With RPBE on r²SCAN+rVV10 geometries, we obtain for a shorted capacitor of polar (Pca21) Hf0.5Zr0.5O2 (001) between Ti-ended TiN(111) electrodes (8 cation planes thick, ordered alloy, rock-salt TiN strained to fit the film, abrupt single-domain model, polarization counted from cubic fluorite, with Al in place of the metal of the electrode's first plane at its top interface) (remark: not checked against measurements; electrons in the film probably pin an interface's barrier; such voltages were far off in lab checks, mostly with the wrong sign) a built-in voltage (top electron barrier minus bottom, at zero displacement field) of -0.14 V.
Calculations on a zero-bias MIM junction of FE ZrO₂(001) (Pca2_1) with Mo(110) on both sides (8 cation planes thick, bcc Mo strained to fit the film, abrupt single-domain model, polarization counted from cubic fluorite, with 1/2 N added for each outermost cation at its top interface) with RPBE on r²SCAN+rVV10 geometries (remark: not checked against measurements; such voltages were far off in lab checks, mostly with the wrong sign) yield a built-in voltage (top electron barrier minus bottom, at zero displacement field) of -0.22 V.